According to rev-vdW-DF2, the band of the C-C stretch of CH bonded to two C (mixed with the Si-C stretch of C bonded to two C and Si; bend of CH bonded to two C; the 4th highest in wavenumber of 4 such; one mode per cell) at the reacting site after the step Si-H* + SiPh(OMe)3 → Si-SiPh(OMe)2* + MeOH on 2×1-reconstructed (100) face of silicon with one hydrogen atom chemisorbed on every dimer atom (1.2 nm² supercell) (remark: the product may have lower forms) has a harmonic vibrational wavenumber ν̃ of 1103 cm^-1.
According to r2SCAN+rVV10, the band of the Si-O stretch of O bonded to Al and Si (mixed with the Al-O stretch of O bonded to Al and Si; one mode per cell) at the reacting site after the step O-H* + SiMe3(NMe2) → O-SiMe3* + HNMe2 on hydroxylated α-Al2O3(1-102), with 4.1 terminal OH and 4.1 bridging OH per nm² (1.2 nm² cell) (remark: such values missed their lab check in r2SCAN+rVV10; the product may have lower forms) has a harmonic vibrational wavenumber ν̃ of 968 cm^-1.
At the r2SCAN+rVV10 level, a loss peak (mostly the scissor of NH2 bonded to Si; the higher in wavenumber of 2 such) in the infrared difference spectrum (after less before, reacting groups only, field normal to the surface, 20 cm-1 line width) of the step N-H* + SiMe3(NMe2) → N-SiMe3* + HNMe2 on amorphous Si3N4 with 4.3 NH2 and 4.3 NH per nm² (1.2 nm² cell) (remark: such values missed their lab check in r2SCAN+rVV10; one small patch, and a learned potential made the glass; the product may have lower forms) shows a harmonic vibrational wavenumber ν̃ of 1576 cm^-1.
At the DFT-PBEsol level, the band of the Si-O stretch of OH bonded to Si (mixed with the bend of OH bonded to Si; motion of the slab's own bonds; the lower in wavenumber of 2 such; 2 modes per cell) at the reacting site before the step O-H* + Ir(MeCp)(chd) → O-Ir(chd)* + MeCpH (chd = 1,3-cyclohexadiene) on α-cristobalite SiO2(101) surface with 4.9 single silanol groups per nm² (1.6 nm² supercell) (remark: such values missed their lab check in r2SCAN+rVV10) shows an intensity-weighted average harmonic wavenumber of 891 cm^-1.